Simulation summary

## TlIrTe2 (P-3m1)
optB88-vdW results
C13: 32.91 GPa
C33: 61.60 GPa
C44: 20.01 GPa
Poisson's ratio (Hill): 0.307
longitudinal wave speed cL in a polycrystal: 2.918 km/s
S-wave velocity of the polycrystalline material: 1.540 km/s

## rhombohedral AlBiF6 (R-3, rhombohedral)
PBEsol+D3 results
remark: doubtful: it relaxed to a cell whose proportions differ from the given one's by over 8%
C13: 34.33 GPa
C33: 86.01 GPa
C44: 46.15 GPa
Poisson's ratio (Hill): 0.265
longitudinal wave speed cL in a polycrystal: 3.782 km/s
S-wave velocity of the polycrystalline material: 2.137 km/s